Ta2V2GeSi (P4mm)
functional: PBEsol
c-axis resistivity scaling figure of merit (ρ_0λ): 14.30 10⁻¹⁶ Ω m²

SrMgCu2Ge2 (P-3m1), on the lattice of SrMgZn2Ge2
functional: r2SCAN
c-axis resistivity scaling figure of merit (ρ_0λ): 18.83 10⁻¹⁶ Ω m²